Calculated properties

Within HSE06, carbon in an interstitial position in ζ-Nb2O5 (remark: a lower state may be missing; this method missed its lab check on levels) is found to have an emission FWHM at 300 K for hole capture in charge state +3 of 0.74 eV.
The etch step F2(g) → F (on a further Si and a further Si) + F (on a further Si), with the surface's Si-Si parted (the first reaction of F2 near the Si-Ge back bond of (*Ge)SiF3; once the site has reacted with 2 F2; Ge in place of two of the site's Si neighbours) on (2×1) Si(100) with F on every dimer atom, one each (1.18 nm² slab cell) was studied in r²SCAN+rVV10 (remark: not checked against measurements), where its E_ads of the reactant prior to reaction (more negative = stronger binding) equals -0.18 eV and its reaction energy ΔE_r from the isolated reactants to the product equals -5.83 eV.
half-Heusler MgAgSb (cell and coordinates from the r²SCAN meta-GGA) was studied in r²SCAN + SOC (remark: without dispersion, so weakly bound layers or chains may lie too far apart), where its ρ₀λ product (constant mean free path approximation) equals 59.3 ×10⁻¹⁶ Ω m².
Within PBE0-D3(BJ)/SMD//B3LYP-D4 with no outer waters and a literature proton hydration energy, the acid dissociation equilibrium [Cu(H2O)6]³⁺ ⇌ [Cu(OH)(H2O)5]²⁺ + H⁺ in water (remark: the same calculation in ωB97M-V/SMD missed its lab check; the method's mean absolute error on like measurements is 4.1 log units; a ligand is largely a radical, so the oxidation state is only formal) is found to have an acidity constant pK_a at 25 °C of -11.3.
Within PBEsol on HSE06 geometries, the complex formed by fluorine in an interstitial position and aluminum substituting for silicon in α-quartz SiO2 (space group P3221) (charge +1, spin 1/2, about C1 symmetry, nucleus: F with 1 O at 1.41 Å, part of the defect, 2.98 Å from the atom with the most spin) (remark: a lower, rearranged state exists; HSE06, which gave the structure, may spread the hole too far; in a test radical the isotropic part was over 25% off the all-electron value) is found to have a Fermi contact hyperfine constant for ¹⁹F of -3.83 MHz and an anisotropic hf coupling A_aniso of ¹⁹F (A∥ = A_iso + 2A_aniso) of 0.61 MHz.
the removal of one oxygen atom from an isolated OAc molecule to leave CH3CO (parent molecule: the neutral radical of the acetato ligand) was studied in B2GP-PLYP-D3(BJ)//ωB97X-D3(BJ) (remark: not checked against measurements), where its energy required to break the bond at T = 0 K equals 4.31 eV.
decomposition of surface-bound RuH2(PF3)4 to RuH2(PF3)3* and PF3* on Ru/Si-terminated CsCl-type RuSi (110) was studied in optB88-vdW//rev-vdW-DF2 (remark: the same calculation in rev-vdW-DF2 missed its lab check), where its intrinsic activation energy of the surface step, from the adsorbed reactant equals 0.16 eV and its saddle-point energy with respect to the gaseous reactant equals -0.81 eV.
Within transition-state theory on rev-vdW-DF2//r²SCAN+rVV10, the reaction EtI → I* + C2H5* (EtI = iodoethane) on amorphous Al2O3 with 7.2 OH/nm² (1.11 nm² periodic slab, gas held at 10 Pa) (remark: this method missed its lab check on sticking probabilities; one patch of a glass that a learned potential made; other bonds change too; the product can fall back, so it assumes a further step that takes 1 s; the slab has a lower form; with estimated vibrations) is found to have a lg(r_net / s⁻¹) per site, competing pathways excluded, T = 150 °C of -11.9, a lg(r_net / s⁻¹) per site, competing pathways excluded, T = 250 °C of -12.3, a lg(r_net / s⁻¹) per site, competing pathways excluded, T = 350 °C of -12.5 and a lg(r_net / s⁻¹) per site, competing pathways excluded, T = 450 °C of -12.7.
A Zn atom (neighbours O at 1.92, 1.96 and 2.15 Å; H at 1.61 Å; nearest metal Zn at 2.83 Å; 1.61 Å from the defect) at interstitial H (charge -1; as H on metal; nearest metals Zn at 1.6 Å, Zn at 1.7 Å, Zn at 2.9 Å, Zn at 3.1 Å and In at 3.3 Å) in amorphous InGaZnO4 of low density (5.53 g/cm³) was studied in r²SCAN (remark: not checked against measurements; a learned potential made the glass; usually not the lowest form at this charge; without the cell's charged background, about 0.2 eV higher per unit of positive charge; with the core hole its sign may differ), where its Zn 1s BE shift (initial state only) vs. mean Zn BE of the defect-free film equals 0.02 eV and its initial-state ΔBE(Zn 1s) vs. the same atom without the defect equals -0.25 eV.
Within r²SCAN with semicore states, an O atom (bonded to 3 In at 2.06 to 2.10 Å) in In-Ga-Zn oxide (amorphous, 2:2:1 metal atomic ratio) (melt-quench model no. 2, without defects) (remark: such values missed their lab check; a learned potential made the glass) is found to have a ¹⁷O QCC (C_Q) of 5.34 MHz.
Within GGA-PBEsol, tantalum substituted for titanium at the (011) twin boundary in C54-structured TiSi2 (1 solute atom per 1.13 nm², axes chosen with a < b < c) (remark: not checked against measurements) is found to have a ΔE_seg for the lowest-energy segregation site, bulk TiSi2 substitutional reference (negative = attractive) of 0.07 eV.
Within ωB97M-V/SMD//B3LYP-D4, the aqueous cleavage of the Si-O bond of SiF3-OH by OH⁻ (3 further explicit waters, etchant at 1 mol/L, associative path) (remark: this method missed its lab check) is found to have a ΔG‡ component at 25 °C from the electronic energy in vacuum of 137.0 kJ/mol, a continuum solvation contribution to ΔG‡ at 25 °C of -52.9 kJ/mol, a ZPE contribution to ΔG‡ at 25 °C of -19.6 kJ/mol, a thermal enthalpy component of the free energy barrier at 25 °C of -2.5 kJ/mol and an entropic contribution (−TΔS‡) to the Gibbs free energy of activation at 25 °C of 5.9 kJ/mol.
Within transition-state theory with Eckart tunneling on CCSD(T)//ωB97X-D3(BJ), the ligand-exchange pathway from ZnCl2 + Si2H6 to ZnHCl + SiH3SiH2Cl in the gas phase (remark: not checked against measurements; its basis overbinds saddles with such heavy atoms, so the barrier is probably too low) is found to have a log10 rate constant (cm3 molecule-1 s-1, 100 °C, high-P limit) of -26.6, a log10 rate constant (cm3 molecule-1 s-1, 200 °C, high-P limit) of -23.8, a log10 rate constant (cm3 molecule-1 s-1, 300 °C, high-P limit) of -21.9 and a log10 rate constant (cm3 molecule-1 s-1, 400 °C, high-P limit) of -20.6.
Within B3LYP-D4/C-PCM, the third transition state for Si–N bond cleavage by aqueous HF in the silicon nitride cluster model SiF3-NHSi(OH)3 (3 further explicit waters, etchant at 1 mol/L, associative path; at this point: Si-O forms) is found to have an internuclear distance of the scissile Si–N bond to the leaving group of 1.951 angstrom, an abs(ν_imag) of 72 cm⁻¹, a Si···O distance for the bond being formed of 2.930 angstrom and a ∠(incoming group···central atom–leaving group) of 95 °.
Ca3Tl5 (space group Cmcm) (r2SCAN structure, axes b < a < c) was studied in LAK + Boltzmann transport with a constant mean free path (remark: the same calculation in r2SCAN missed its lab check), where its apparent carrier concentration from the magnitude of the mean Hall coefficient at 295 K equals 5.87 ×10²² cm⁻³ and its μ_H/λ at 295 K (mean free path λ in nm) equals 0.396 cm²/Vs.
Within r²SCAN+rVV10, zinc-blende-type AlN alloyed with Ca and Si at cation fractions of 25% and 25%, respectively (zero external stress, random alloy modelled by one Al24Ca12Si12N48 SQS) (remark: not checked against measurements) is found to have an energy referenced to the wurtzite polymorph of 120.4 meV per formula unit.